Simulation summary

[AM05] Sr3SeTe2 (space group Immm), (010) surface, 13.0 Å film: valence band maximum below the vacuum level = 4.23 eV
[GGA-PBEsol] InBiTe2 (space group R3m, rhombohedral), (11-20) surface plane, 13.1 Å thick film: valence band maximum below the vacuum level = 4.47 eV
[GGA-PBEsol] SrGeTeO6 (space group P312, trigonal), (11-20) surface plane, 5.1 Å thick film: valence band maximum below the vacuum level = 6.08 eV
[GGA-PBEsol] Cs2SnCl3Br (space group I4mm, tetragonal), (100) surface plane, 13.7 Å thick film: valence band maximum below the vacuum level = 4.39 eV
[r²SCAN] In3NAsSb (space group Cm, monoclinic), (010) surface plane, 8.2 Å thick film: valence band maximum below the vacuum level = 5.07 eV
[r²SCAN] NaAlSe2 (space group I-42d, tetragonal), (110) surface plane, 9.4 Å thick film: valence band maximum below the vacuum level = 5.79 eV
[r²SCAN] ScInS2 (space group P63/mmc, hexagonal), (11-20) surface plane, 3.7 Å thick film: valence band maximum below the vacuum level = 5.75 eV
[EV93] In2B2As3Sb (space group Cm), (010) surface, 9.3 Å film: valence band maximum below the vacuum level = 4.20 eV
[r2SCAN+D3(BJ)] InAl2N3 (space group Cc, monoclinic), (010) surface plane, 4.9 Å thick film: valence band maximum below the vacuum level = 4.86 eV
[r²SCAN] ordered HgSe0.5Te0.5 (space group I-42d, tetragonal), (110) surface plane, 9.0 Å thick film: valence band maximum below the vacuum level = 5.33 eV
[HSE] NaLuPo2 (space group R-3m, rhombohedral), (11-20) surface plane, 4.4 Å thick film: valence band maximum below the vacuum level = 5.54 eV
[r²SCAN] NaLuSe2 (space group R-3m, rhombohedral), (11-20) surface plane, 6.0 Å thick film: valence band maximum below the vacuum level = 4.70 eV
[r²SCAN] ordered Hf0.6Zr0.4Se2, substitutional Sn on the Zr site (SnZr) in a sheet, on 1 of 4 sublattice sites: valence band maximum below the vacuum level = 6.03 eV
[GGA-PBEsol] ordered Ga0.2Al0.8As0.2Sb0.8 (space group Imm2, orthorhombic), (010) surface plane, 10.7 Å thick film: valence band maximum below the vacuum level = 4.85 eV
[HISS] Ac2S2Te (space group P-3m1, trigonal), (11-20) surface plane, 4.8 Å thick film: valence band maximum below the vacuum level = 5.43 eV
[r²SCAN] Cs2TlVSe4 (space group I-42m, tetragonal), (100) surface plane, 8.4 Å thick film: valence band maximum below the vacuum level = 5.43 eV